CoPtGeSi (P21) by MS2 => density of states N(E) averaged over approximately EF ± 0.2 eV 0.495 states/eV per atom
IrRh2Al3 (C2/m), (001) surface, 19.0 Å film by GGA-PBEsol => density of states N(E) averaged over approximately EF ± 0.2 eV 0.261 states/eV per atom